Calculated properties

compound	space group	functional	remark	E_vac − E_VBM [eV]
(0 0 1)-oriented orthorhombic Ba3 N1 P1 surface	Pnma, no. 62	r2SCAN+rVV10	-	1.6
(1 0 1)-oriented monoclinic Ca1 Dy2 S6 Th1 surface	P21/m, no. 11	r²SCAN	4f levels left out	6.1